We ran r2SCAN+rVV10 with HSE06 band edges on substitutional phosphorus on the carbon site in Sc2CF2 in P-3m1, #164 and found that its number of unpaired electrons (q = +1) is 0.00 and its number of unpaired electrons (q = 0) is 1.
We ran DFT-r2SCAN on a defect pair of substitutional fluorine on the oxygen site and substitutional nitrogen on the oxygen site in monoclinic ZrO2 and found that its (3+/0) thermodynamic transition level above the valence band edge is 0.88 eV.
When a vacant aluminum site in InAlN2 in Pna2_1, #33 is calculated with DFT-HSE06 (remark: further charges may be stable), the (-/2-) thermodynamic transition level above the valence band edge is 2.17 eV, the (-/2-) thermodynamic transition level below the conduction band edge is 0.61 eV, the (2-/3-) thermodynamic transition level above the valence band edge is 2.67 eV and the (2-/3-) thermodynamic transition level below the conduction band edge is 0.11 eV.
We ran r2SCAN with HSE06 band edges on a vacant oxygen site in NaErO2 in C2/c, #15 (site 8f at 0.21 0.44 0.21, in the growth that favours it most) and found that its formation energy at the VBM for charge state +2 is -4.77 eV, its formation energy at the VBM for charge state +1 is -2.09 eV, its formation energy at the VBM for charge state 0 is 2.06 eV, its formation energy at the VBM for charge state -1 is 7.95 eV and its formation energy at the VBM for charge state -2 is 14.27 eV.
When Hf2GaN(10-11) surface in R-3m, #166 (terminated by a half-occupied layer of Ga, with Hf beneath) is calculated with DFT-r2SCAN, the displacement of surface gallium atoms away from the middle of the slab is -0.43 angstrom.
We ran r2SCAN+rVV10 on La3Y2ScTe6(11-2) surface in C2/m, #12 (La3Y2ScTe6-terminated, with La3Y2ScTe6 beneath) and found that its displacement of surface lanthanum atoms away from the middle of the slab is -0.20 angstrom, its displacement of surface yttrium atoms away from the middle of the slab is -0.29 angstrom and its displacement of surface scandium atoms away from the middle of the slab is -0.35 angstrom.
When a statistically disordered mixed crystal of GaAlSb (Ga fraction 0.111) in F-43m, #216 is calculated with r2SCAN+rVV10, the mean atomic volume is 29.1 Å³/atom.
We ran r2SCAN with HSE06 band edges on Sc on Sb's site in Ca2ScSbO6 in P21/c (remark: further charges may be stable) and found that its PL FWHM (300 K, electron capture, initial charge -1) is 0.66 eV.